DFT results

Crystal; Symmetry; Case; Functional; Remark; Result
reaction HfF4* + Si* → HfF3* + SiF* on Si-terminated HfSi(210) (axes b < c < a); -; -; optB88-vdW//rev-vdW-DF2; "the same calculation in rev-vdW-DF2 missed its lab check; the saddle is only one stage's, and another may be higher; the barrier may be too low, as DFT didn't follow the whole path; DFT didn't follow the whole path"; activation energy relative to the separately adsorbed reactants 1.17 eV
one additional S atom incorporated in an amorphous TiN matrix; -; in one cell, at the highest saddle of the easiest endless path, with nearby atoms Ti 2.22, Ti 2.25, Ti 2.32, Ti 2.39, Ti 2.47 Å away, without zero-point energy; PBEsol on rescaled r²SCAN geometries; "not checked against measurements; a site's energy may be too low, if the glass itself settled; a most stable site has a host atom moved to another place, and a lower one may have been missed; an unconverged hop may be higher; for H in metallic glasses such barriers are mostly above the measured ones; a learned potential made the glass"; diffusion barrier 4.71 eV
AlAs; -; H–vacancy defect pair (H_i–Vac_As), charge state 0; DFT-r2SCAN; "such values missed their lab check, which had only other elements; one k-point can split like atoms by about 0.3 eV"; "initial-state Al 2p BE shift vs. pristine bulk (one atom at 2.0 Å from the defect center, lower-valued of 2 distinct environments there) 0.50 eV; initial-state Al 2p core-level shift (CLS, binding-energy scale) from pristine bulk for one atom in the shell 2.0 Å from the defect center, higher in value of the shell's 2 site classes 0.57 eV; initial-state chemical shift of the Al 2p binding energy with respect to the defect-free host, averaged over 2 atoms located 2.6 Å from the center of the defect 0.03 eV; initial-state chemical shift of the Al 2p binding energy with respect to the defect-free host, averaged over 2 atoms located 4.2 Å from the center of the defect -0.03 eV; initial-state chemical shift of the Al 2p binding energy with respect to the defect-free host, averaged over 2 atoms located 5.4 Å from the center of the defect -0.16 eV"
the reaction AlFI2* → AlFI* + I* on Al-terminated Ni2Al3(10-11); -; -; r²SCAN+rVV10//rev-vdW-DF2; the same calculation in rev-vdW-DF2 missed its lab check; "activation energy (E_a) relative to the adsorbed reactant state 0.27 eV; energy of the activated complex relative to the reactant in the gas phase -2.62 eV"
rutile SnO2; P42/mnm; interstitial Li, charge +1; DFT-HSE06; -; "lithium–oxygen distance for the 4 closest oxygen neighbors 1.85 Å; k_stretch(Li–O) for the 4 nearest O atoms 3.7 eV/Å²; lithium–tin distance for the 4 closest tin neighbors 2.63 Å; k_stretch(Li–Sn) for the 4 nearest Sn atoms 3.6 eV/Å²"
the reaction HCHO* → HCO* + H* on Rh(111) precovered with 3.0 CH2CHCH2 per nm²; -; 1.01 nm² cell; harmonic transition-state theory on rev-vdW-DF2; this method missed its lab check on clean surfaces' barriers; "log10(k_f/s⁻¹) at 200 °C 13.0; log10(k_f/s⁻¹) at 300 °C 13.1; log10(k_f/s⁻¹) at 400 °C 13.1; log10 of the reverse rate constant in s⁻¹ at 300 °C, per site at unit coverages 6.8"
amorphous In-Zn oxide (In:Zn = 1:2); -; "O atom (neighbours Zn at 2.02 Å (which has 4 O), Zn at 2.06 Å (4 O), Zn at 2.09 Å (4 O), In at 2.12 Å (5 O); 2.34 Å from the defect) at an O vacancy (charge +2; the missing O was bonded to 3 In and 2 Zn; nearest metals Zn at 2.2 Å, In at 2.4 Å, In at 2.4 Å, Zn at 2.4 Å and In at 2.6 Å)"; r²SCAN with a full core hole; "such values missed their lab check; a learned potential made the glass"; "shift in the O K-edge absorption threshold with respect to the same atom without the defect 0.34 eV; defect-induced shift of the same atom's O K-edge absorption centroid -0.25 eV"
Ge; -; interstitial Co (Co_i), net charge: +1, number of unpaired electrons: 2; DFT-PBEsol; "the host's gap nearly or wholly closes in this functional; sensitive to a small gap between the defect's levels"; "k_stretch(Co–Ge) for the 4 nearest Ge atoms 2.1 eV/Å²; bond-stretching force constant k between Co and its 5th through 10th closest Ge atoms 0.5 eV/Å²"
baddeleyite (ZrO2); -; O–Si defect pair (O_i–Si_Zr), charge +1, at a 3-fold site of O, C1 symmetry, local vibrational mode: the only one, mainly a stretch of O-O; RPBE at r²SCAN's lattice; its lab check passed, but had no case like this; harmonic wavenumber ν̃ 1012 1/cm
Ti5Si3(0001) slab with one Rh atom substituted at the Si site 2.6 Å below its Si/Ti-terminated surface; -; -; r²SCAN+rVV10 on rescaled rev-vdW-DF2 geometries; "the same calculation in rev-vdW-DF2 missed its lab check on pure metals; the slab may have a lower magnetic state"; "formation energy of substitutional Rh on the Si site (referenced to the elemental solids) 0.82 eV; segregation energy relative to the equivalent site 5.1 Å below the surface (negative if this site is favored) -0.38 eV"
gas-phase dissociative ionization e⁻ + Pt(CO)2(PMe3) → Pt(CO)(PMe3) + CO⁺ + 2 e⁻; -; -; PBE0-D3(BJ)//ωB97X-D3(BJ); not checked against measurements; thermodynamic threshold energy at 0 K 15.12 eV
θ-Al2O3; C2/m; Si on Al's site next to interstitial H, charge +1, spin 1/2, on the Al site with 4 O at a mean 1.77 Å, about C1 symmetry, nucleus: H with 1 O at 1.41 Å, part of the defect and with the most spin; PBEsol on HSE06 geometries; this charge is never the stable one; "isotropic ¹H HFCC a_iso 657 MHz; ¹H anisotropic hyperfine constant b (A∥ = a + 2b) 13.8 MHz; local spin population from Voronoi analysis 0.436 electrons"
GaN; -; substitutional Re on the Ga site (Re_Ga), charge 0, atom: N with 3 Ga at 1.94 to 1.95 Å and 1 Re at 2.00 Å, 2.0 Å from the defect; HSE06 ΔSCF on r²SCAN geometries; such values missed their lab check; E_B(N 1s) − E_B(N 1s, perfect crystal) 0.00 eV
CH3CH(CH3)NC(CH3)N* dissociation to CH3C(CH3)NC(CH3)N* and H* on the Al/Ni-terminated NiAl(110) surface at a preadsorbed Al coverage of 12.8 nm⁻²; -; lateral cell area: 0.94 nm²; r²SCAN+rVV10//rev-vdW-DF2; "the same calculation in rev-vdW-DF2 missed its lab check on clean surfaces' barriers; the surface itself rearranges"; "activation energy (E_a) relative to the adsorbed reactant state 1.64 eV; reverse reaction barrier with respect to separately adsorbed products 0.54 eV; transition-state destabilization relative to the clean surface, both energies referenced to the gas (positive = less stable) -0.08 eV"
amorphous InGaZnO_x (In/Ga/Zn molar ratio 10/1/1); -; "In atom (neighbours O at 2.10, 2.17, 2.18, 2.20, 2.33 and 2.49 Å; nearest metal Zn at 3.01 Å; 2.93 Å from the defect) at interstitial H (charge +1; as a hydroxyl; nearest metals Zn at 2.5 Å, In at 2.8 Å, In at 2.9 Å, In at 3.0 Å and In at 3.0 Å)"; HSE06 ΔSCF on r²SCAN geometries; "not checked against measurements; a learned potential made the glass; the structure isn't a minimum in HSE06; includes a lasting rearrangement of the glass; without the cell's charged background, about 0.2 eV higher per unit of positive charge"; In 3d XPS binding energy shift vs. the mean over In atoms in the defect-free film 0.49 eV
InGaZnO4 in the amorphous phase; -; "O atom (bonded to 1 In and 2 Ga; to 1 In, 2 Ga and 1 Zn without the defect; 2.75 Å from the defect) at an O vacancy holding one H (charge -1; as H on metal; the missing O was bonded to 1 In, 1 Ga and 1 Zn; nearest metals Zn at 1.7 Å, In at 1.9 Å, Ga at 2.3 Å, Ga at 2.6 Å and Ga at 3.1 Å)"; DFT-r2SCAN; "such values missed their lab check; a learned potential made the glass; it may ionize in a larger cell; metals trap two of the electrons, and in HSE06 such forms are almost never as stable as charge +1"; "electric quadrupole coupling constant C_Q of the O-17 nucleus 4.73 MHz; EFG asymmetry parameter η 0.55"
an extra Mo atom in borophosphosilicate glass with three B and two P to 14 Si; -; charge 0, mean over cells; HSE06 on r²SCAN geometries; "not checked against measurements; the glass is a bond-switching model; a lower path may be missing; an electronic state is unsure"; overall barrier to travel 10 Å from the most stable position 4.16 eV
clean Co(0001); -; N atom (bonded to N and C, and to 2 Co of the surface) of intact adsorbed benzotriazole, surface concentration Γ = 1.19 nm⁻²; PBEsol ΔSCF on r²SCAN+rVV10 geometries; not checked against measurements; core-level N 1s binding-energy shift (relative to N bonded to N and C in gaseous benzotriazole, after adding the adsorbate-free surface's work function) -0.49 eV
gaseous Ta(CH2SiMe3)Cl4; -; name: tetrachloro(trimethylsilylmethyl)tantalum; B2GP-PLYP-D3(BJ)//ωB97X-D3(BJ); not checked against measurements; "IP_vert 10.15 eV; electron affinity (vertical) 1.81 eV; AEA 2.09 eV; VDE of the anion 2.36 eV"
α-cristobalite SiO2(101) surface with 4.9 NH2 groups per nm²; -; "etch step (*O)2SiF2 + HF(g) + H2O(g) → (*O)SiF3 + *OH + H2O(g) (HF breaking the Si-O back bond, with H2O as the proton's relay; once the site has reacted with 1 HF), 1.63 nm² slab model"; rev-vdW-DF2//r²SCAN+rVV10; "not checked against measurements; a better way to the gas may need less; the surface is metastable, as it has a lower form"; desorption energy E_des of the volatile product 0.60 eV
V_N near the Al2SiO5/GaN(0001) interface; -; 0.8 Å deep in GaN, interface 2, N-face (000-1) GaN/Al2SiO5; HISS; "one site in one model; a metastable level in HSE06; includes a wider rearrangement of the stack; the same calculation in HSE06 missed its lab check"; "thermodynamic charge-state transition energy (+3/+2) from the valence band top of GaN 1.17 eV; thermodynamic charge-state transition energy (+2/+1) from the valence band top of GaN 1.08 eV; thermodynamic charge-state transition energy (+1/0) from the valence band top of GaN 3.88 eV"
TiB2; P6/mmm; interstitial Ge (Ge_i); PBEsol on r²SCAN geometries; "not checked against measurements; may not be converged with the cell's size; it pushes an atom of B off its site"; solution energy of Ge relative to bulk Ge 9.45 eV
aqueous Si-Br scission on post-halogen-etch Si (Si(SiH3)3-Br cluster) with F⁻ as the attacking species; -; with 3 extra explicit water molecules and 1 M etchant, via an associative route; LC-ωPBE-D3(BJ)/SMD//B3LYP-D4; "this method missed its lab check; no saddle was found, so a constrained structure stands in for it"; Gibbs free energy of TS2 (Si–Br bond cleavage) relative to the separated reactants at 25 °C -24.3 kJ mol⁻¹
uncharged 180° domain wall in a CuInP2S6-type monolayer of CuAlP2Se6; -; started between two rows of mobile ions, two walls per 4 cells; DFT-PBEsol; "not checked against measurements; the wall may be at a saddle, and functionals differ widely"; "domain-wall energy per unit length (negative when stripes are favoured) -15.32 meV/Å; domain wall thickness from the maximum gradient between adjacent rows 4.9 Å; polar displacement ratio u_max/u_0 (peak between walls over uniform layer) 1.13"